Q: What does transition-state theory on ωB97M-V//r²SCAN+rVV10 give for the reaction WF6 → WF5* + F* (opening one of the surface's Si-O bonds) on amorphous SiO2 with 4.1 OH/nm² (1.45 nm² supercell, gas pressure 10 Pa) (remark: r2SCAN+rVV10 missed its lab check on sticking probabilities; one patch of a glass that a learned potential made; the slab has a lower form; with estimated vibrations)?
A: The log10 of the rate constant from the adsorbed state in s⁻¹ at 250 °C is 3.0.